DFT results

Q: What does PBEsol + Landauer transport give for carbon at the Σ11 [1-10](332) symmetrical tilt grain boundary in body-centered cubic tungsten (interstitial solute, N/A = 4.25 nm⁻²) (remark: the same calculation in r2SCAN missed its lab check on pure metals' clean boundaries; the functionals differ widely on the added resistance; may not be converged)?
A: The segregation-induced change in GB specific resistance is -0.020 fΩ m², the RA is 1.52 fΩ m², the mean electron reflectance is 58.4 % and the Landauer conductance per unit area is 0.3840 ×10¹⁵ S/m².

Task: estimate the LAK + Landauer transport result for Sc in bcc Mo (at the Σ3 (110) twist GB) (on Mo sites, solute coverage 2.37 atoms/nm²) (remark: the same calculation in r2SCAN missed its lab check on pure metals' clean boundaries; the solute hardly binds there; the solute's site lies off the boundary plane; the solute changed the boundary's structure; may not be converged).
Answer: segregation-induced change in GB specific resistance 0.229 fΩ m², RA 1.02 fΩ m², mean electron reflectance 53.2 % and Landauer conductance per unit area 0.5209 ×10¹⁵ S/m²

Task: estimate the r2SCAN + Landauer transport result for Ta solute at the fcc Cu Σ7 (321)[-111] STGB (on Cu sites, solute coverage 4.18 atoms/nm²) (remark: this method missed its lab check on pure metals' clean boundaries; may not be converged).
Answer: segregation-induced change in GB specific resistance 0.536 fΩ m², RA 0.693 fΩ m², mean electron reflectance 44.2 % and Landauer conductance per unit area 0.6382 ×10¹⁵ S/m²

Task: estimate the LAK + Landauer transport result for W at the Σ3(111)[1-10] coherent twin boundary in fcc Ir (on Ir sites, solute coverage 3.12 atoms/nm²) (remark: the same calculation in r2SCAN missed its lab check on pure metals' clean boundaries; may not be converged).
Answer: segregation-induced change in GB specific resistance 0.202 fΩ m², RA 0.302 fΩ m², mean electron reflectance 35.9 % and Landauer conductance per unit area 1.190 ×10¹⁵ S/m²